Calculated properties

## TiGe$_{2}$ (P6$_{2}$22), spin-orbit: if heavy
anisotropic Eliashberg theory in r2SCAN results
anisotropic Eliashberg Tc with the r2SCAN functional (incl. SOC correction, if any): 0.3 K

## Fe$_{2}$Co$_{3}$Al (P$\bar{3}$m1)
DFT-r2SCAN results
compression modulus: 207 GPa

## YAu$_{2}$Si$_{2}$ (P4/nmm)
DFT-r2SCAN results
ρ: 9.64 g/cm³
formation energy ΔE$_{cp}$ relative to the most competing phases: 61 meV atom⁻¹
cohesive energy (E$_{coh}$): 4.59 eV per atom
N(E$_{F}$): 0.28 per eV per atom

## 2H-MoSe2 (P63/mmc)
r2SCAN+rVV10 with the gap of HSE06, with independent particles results
film k at 365 nm: 2.20
n (film, λ = 365 nm): 3.51

## Na2NiF4 (Pbam)
DFT-HSE06 results
HSE06 maximum zone-center phonon frequency without the non-analytical term correction: 463 cm⁻¹
band strength A of the most intense infrared absorption with the HSE06 hybrid functional: 325 km/mol per formula unit
HSE06 total integrated infrared absorption intensity per unit volume: 13.78 km/mol per Å³
fraction of the total IR intensity in the strongest line (HSE06): 28 %
strongest IR-active phonon frequency from the HSE06 hybrid functional: 278 cm⁻¹

## Ti$_{3}$GaO (Cmcm)
DFT-r2SCAN results
r2SCAN electron-phonon resistivity at 300 K in the lowest-resistivity direction, including any SOC correction: 27.02 micro-ohm cm

## Sr$_{3}$Pb$_{2}$Ti$_{6}$SnO$_{18}$ (P3m1)
r2SCAN, at 0 K, by one route results
P$_{s}$: 62.9 μC/cm²

## Mg$_{3}$Ta$_{4}$ReAu$_{4}$ (P4/mmm)
DFT-r2SCAN results
calculated E$_{gap}$: 0.00 eV

## Cs$_{3}$Bi$_{2}$V$_{2}$O$_{8}$(AsO$_{4}$) (C2/c)
DFT-PBEsol results
calculated smallest direct gap: 2.99 eV

## Ti$_{2}$TaWC$_{4}$ (I$\bar{4}$m2)
DFT-r2SCAN results
total magnetic moment per atom: 0.00 μB per atom

## Ba$_{3}$Al$_{4}$O$_{9}$ (P$\bar{1}$)
DFT-r2SCAN results
calculated smallest direct gap: 4.52 eV

## BiZrO$_{4}$ (P$\bar{1}$)
DFT-r2SCAN results
elastic shear modulus: 43 GPa
Young's modulus: 114 GPa

## Na$_{7}$BiMg$_{2}$HgTeO$_{12}$ (C2)
Boltzmann equation in r2SCAN results
off-diagonal fraction κ$_{OD}$/κ$_{L}$ at 300 K (BTE, r2SCAN): 16.88 %
ratio of κ$_{L}$ in the most conductive direction to that in the least conductive at 300 K (Boltzmann transport, r²SCAN): 1.31
smallest principal value of the lattice thermal conductivity tensor at 300 K from the Boltzmann transport equation with r²SCAN: 2.08 W/(m K)
r2SCAN average phonon linewidth-to-frequency ratio at 300 K: 2.5 %
Tr(κ$_{L}$)/3 (r2SCAN, T = 300 K): 2.36 W/(m K)

## ScMnPd$_{2}$Sb$_{2}$ (P$\bar{4}$m2)
DFT-r2SCAN results
elastic shear modulus: 38 GPa
Young's modulus: 101 GPa

## In$_{2}$Se (P$\bar{3}$m1), spin-orbit: if heavy
DFT-r2SCAN results
electrical resistivity of a square nanowire 8 nm wide at 300 K (r2SCAN, with any SOC correction): 52.8 micro-ohm cm

## Si$_{11}$As$_{4}$ (C2/m)
DFT-r2SCAN results
calculated E$_{gap}$: 0.59 eV